Computed values

the study of doping limits (r2SCAN+rVV10, against HSE06's band edges) run on Cd2SeS [P3m1] finished: n-type doping limit below the conduction-band bottom = -0.79 eV, p-type doping limit above the valence-band top = -0.23 eV
r2SCAN run on Tb2SnTe [I41/amd] finished: bulk modulus = 59 GPa
r2SCAN run on (101) NbIrGe surface [Pnma, orthorhombic] finished: work function = 4.2 eV
r2SCAN+rVV10 run on ordered Mg₀.₂Zn₀.₈S [P3m1, trigonal], neutral missing zinc atom (VZn), Zn-rich finished: formation energy = 4.7 eV